[r2SCAN+rVV10] Mn_6/Si(100)-p(2×2), clean, asymmetric dimers, most stable structure that is 3D or stands on the surface (remark: an atom lies within the surface; the program warned about an electronic state): shortest Mn-Mn distance in the cluster = 2.56 angstrom, shortest adsorbate–Si(surface) distance = 2.39 angstrom, total Bader charge of the cluster = 2.58 e, total Hirshfeld spin moment of the cluster = 8.4 μ_B, E_adh (vs. isolated cluster at its as-adsorbed geometry, positive if bound) = 11.94 eV
[r2SCAN+rVV10] supported cluster of 2 manganese atoms on bare β-Si3N4(0001), most stable horizontal arrangement (remark: the flat form may be barely stable, or a saddle; the surface is metastable, as it has a lower form): shortest Mn-Mn distance in the cluster = 2.65 angstrom, shortest adsorbate–N(surface) distance = 1.96 angstrom, total Bader charge of the cluster = 1.71 e, total Hirshfeld spin moment of the cluster = 0.0 μ_B, E_adh (vs. isolated cluster at its as-adsorbed geometry, positive if bound) = 7.01 eV